First-principles data

stepped Au(100) surface with a single Pd adatom at a close-packed step
functional: transition-state theory on PBEsol with r2SCAN+rVV10's prefactor
remark: the same calculation in r2SCAN+rVV10 missed its lab check on barriers; the prefactor is assumed, and may be tenfold off
exchange-mediated step-descent rate per path, 25 °C: 800 s⁻¹
exchange-mediated step-descent rate per path, 100 °C: 68000 s⁻¹
exchange-mediated step-descent rate per path, 250 °C: 1.1e+07 s⁻¹
exchange-mediated step-descent rate per path, 400 °C: 1.7e+08 s⁻¹

lone Ta adatom at a square-microfaceted A step on Ru(0001)
functional: transition-state theory on RPBE with PBEsol's prefactor
remark: the same calculation in r2SCAN+rVV10 missed its lab check on barriers; the prefactor is assumed, and may be tenfold off
exchange-mediated step-descent rate per path, 25 °C: 1.2e+07 s⁻¹
exchange-mediated step-descent rate per path, 100 °C: 1.4e+08 s⁻¹
exchange-mediated step-descent rate per path, 250 °C: 2.2e+09 s⁻¹
exchange-mediated step-descent rate per path, 400 °C: 1e+10 s⁻¹

isolated Nb adatom at the B-type step (triangular microfacet) on Ir(111)
functional: transition-state theory on r2SCAN+rVV10
remark: this method missed its lab check on barriers; the program warned about an electronic state; the prefactor is assumed, and may be tenfold off
exchange-mediated step-descent rate per path, 25 °C: 87000 s⁻¹
exchange-mediated step-descent rate per path, 100 °C: 2.9e+06 s⁻¹
exchange-mediated step-descent rate per path, 250 °C: 1.5e+08 s⁻¹
exchange-mediated step-descent rate per path, 400 °C: 1.4e+09 s⁻¹

stepped Ta(110) surface with a single W adatom at a close-packed step
functional: transition-state theory on RPBE with PBEsol's prefactor
remark: the same calculation in r2SCAN+rVV10 missed its lab check on barriers; the prefactor is assumed, and may be tenfold off
exchange-mediated step-descent rate per path, 25 °C: 4.1e+06 s⁻¹
exchange-mediated step-descent rate per path, 100 °C: 5.7e+07 s⁻¹
exchange-mediated step-descent rate per path, 250 °C: 1.1e+09 s⁻¹
exchange-mediated step-descent rate per path, 400 °C: 6e+09 s⁻¹

lone Nb adatom at a square-microfaceted A step on Pd(111)
functional: transition-state theory on RPBE with PBEsol's prefactor
remark: the same calculation in r2SCAN+rVV10 missed its lab check on barriers; the adatom is metastable, as it's lower once it enters or rearranges the surface; the program warned about an electronic state; the slab's magnetism may be an artefact; the prefactor is assumed, and may be tenfold off
exchange-mediated step-descent rate per path, 25 °C: 7.6e+07 s⁻¹
exchange-mediated step-descent rate per path, 100 °C: 6.8e+08 s⁻¹
exchange-mediated step-descent rate per path, 250 °C: 8.3e+09 s⁻¹
exchange-mediated step-descent rate per path, 400 °C: 3.3e+10 s⁻¹

lone Zr adatom at a square-microfaceted A step on Re(0001)
functional: transition-state theory on r2SCAN+rVV10
remark: this method missed its lab check on barriers; the prefactor is assumed, and may be tenfold off
exchange-mediated step-descent rate per path, 25 °C: 0.024 s⁻¹
exchange-mediated step-descent rate per path, 100 °C: 15 s⁻¹
exchange-mediated step-descent rate per path, 250 °C: 23000 s⁻¹
exchange-mediated step-descent rate per path, 400 °C: 1.3e+06 s⁻¹

a single W adatom at a close-packed step of Rh(100)
functional: transition-state theory on PBEsol
remark: the same calculation in r2SCAN+rVV10 missed its lab check on barriers; the adatom is metastable, as it's lower once it enters or rearranges the surface; the prefactor is assumed, and may be tenfold off
exchange-mediated step-descent rate per path, 25 °C: 6100 s⁻¹
exchange-mediated step-descent rate per path, 100 °C: 320000 s⁻¹
exchange-mediated step-descent rate per path, 250 °C: 3e+07 s⁻¹
exchange-mediated step-descent rate per path, 400 °C: 3.7e+08 s⁻¹

lone Ir adatom at a square-microfaceted A step on Ag(111)
functional: transition-state theory on r2SCAN+rVV10
remark: this method missed its lab check on barriers; the adatom is metastable, as it's lower once it enters or rearranges the surface; the prefactor is assumed, and may be tenfold off; only a scale, as the barrier is under 3 kT
exchange-mediated step-descent rate per path, 25 °C: 3.5e+11 s⁻¹
exchange-mediated step-descent rate per path, 100 °C: 4.6e+11 s⁻¹
exchange-mediated step-descent rate per path, 250 °C: 6.3e+11 s⁻¹
exchange-mediated step-descent rate per path, 400 °C: 7.5e+11 s⁻¹

isolated Bi adatom at the B-type step (triangular microfacet) on Pt(111)
functional: transition-state theory on r2SCAN+rVV10 with PBEsol's prefactor
remark: this method missed its lab check on barriers; the slab's magnetism may be an artefact; the prefactor is assumed, and may be tenfold off
exchange-mediated step-descent rate per path, 25 °C: 6.0 s⁻¹
exchange-mediated step-descent rate per path, 100 °C: 1200 s⁻¹
exchange-mediated step-descent rate per path, 250 °C: 500000 s⁻¹
exchange-mediated step-descent rate per path, 400 °C: 1.4e+07 s⁻¹

isolated W adatom at the B-type step (triangular microfacet) on Os(0001)
functional: transition-state theory on r2SCAN+rVV10
remark: this method missed its lab check on barriers; the prefactor is assumed, and may be tenfold off
exchange-mediated step-descent rate per path, 25 °C: 2.8e-05 s⁻¹
exchange-mediated step-descent rate per path, 100 °C: 0.071 s⁻¹
exchange-mediated step-descent rate per path, 250 °C: 550 s⁻¹
exchange-mediated step-descent rate per path, 400 °C: 79000 s⁻¹

lone Sb adatom at a square-microfaceted A step on Cu(111)
functional: transition-state theory on RPBE with r2SCAN+rVV10's prefactor
remark: the same calculation in r2SCAN+rVV10 missed its lab check on barriers; the prefactor is assumed, and may be tenfold off; only a scale, as the barrier is under 3 kT
exchange-mediated step-descent rate per path, 250 °C: 1.4e+11 s⁻¹
exchange-mediated step-descent rate per path, 400 °C: 2.4e+11 s⁻¹

single Al adatom at a B-type step on Al(111) with Cu in every other edge site
functional: transition-state theory on PBEsol with r2SCAN+rVV10's prefactor
remark: the same calculation in r2SCAN+rVV10 missed its lab check on barriers; the added element's arrangement is assumed
exchange-mediated step-descent rate per path, 25 °C: 2.4e+08 s⁻¹
exchange-mediated step-descent rate per path, 100 °C: 1.6e+09 s⁻¹
exchange-mediated step-descent rate per path, 250 °C: 1.4e+10 s⁻¹
exchange-mediated step-descent rate per path, 400 °C: 4.8e+10 s⁻¹